Calculated properties

| Crystal | Space group | System | Method | Remark | Result |
|---|---|---|---|---|---|
| ZrHfCN | #156 | - | SevenNet-l3i5 (machine-learned potential) | - | lowest optical phonon at the zone centre (negative if imaginary) 152.4 cm⁻¹ |
| HgCdI<sub>4</sub> | #115 | substitutional Te impurity at the I site (TeI) (next to 2 Cd), substitution level 1/16 | PBE+D4 | doubtful: it includes the strain energy of another functional's geometry | substitution energy 1.93 eV |
| Al<sub>6</sub>Ni<sub>3</sub>CoRu<sub>2</sub> | #65 | - | DFT (PBE) | - | volume 12.5 Å³ per atom |
| Sr<sub>4</sub>SSe<sub>3</sub> | #166 | substitutional I impurity at the S site (IS), substitution level 1/4 | DFT (PBE) | - | lattice constant a 4.439 Å; lattice constant c 43.38 Å; mean distance from the doped site to its 6 nearest neighbours 3.287 Å; change in volume per atom 1.516 % |
| L12 Co<sub>3</sub>Ta | #221 | (111) facet, 4.1 Å thick film | PET-OMat-S (machine-learned potential) | - | surface energy 2.35 J/m² |
| NiPtSi<sub>2</sub> | #31 | (100) facet, 5.3 Å thick film | DFT (PBE) | - | work function 4.67 eV |
| Pt<sub>5</sub>S<sub>2</sub>Se<sub>8</sub> | #164 | substitutional Cl impurity at the Se site (ClSe) (site 2 of 4), substitution level 1/32 | r2SCAN+D3(BJ)-ATM | doubtful: it relaxed to a cell whose proportions differ from the given one's by over 8% | density of states within about 0.4 eV of the Fermi level 0.151 states/eV per atom |
| SnSSe | - | substitutional Cl impurity at the S site (ClS) in a sheet, with 14.3% chlorine | HSE06 hybrid DFT | - | calculated widest gap near the Fermi level 1.604 eV; calculated gap between filled and empty levels 0.000 eV; largest spin moment on one atom 0.097 μB |